Within r2SCAN, the neutral V_{Ni} defect in Sc₃NiSi₃ (scandium nickel silicide) (space group C2/m, no. 12) (nickel chemical potential at its upper limit) is found to have a defect formation enthalpy ΔHf of 2.1 eV.